Simulation summary

When a Ru atom (bonded to 4 O, and to 2 Al and 2 Ru of the surface) of intact adsorbed RuO4 on RuAl(110) (clean surface) (1.00 nm⁻² coverage) is calculated with PBEsol ΔSCF on r²SCAN+rVV10 geometries (remark: its lab check passed, but had no case like this; partly dissociated, with a bond stretched by over 18%; at best metastable, as a reacted form is lower; less sure for a transition metal in a compound), the Ru 3d5/2 chemical shift referenced to the substrate's own Ru 3d5/2 line is 0.86 eV.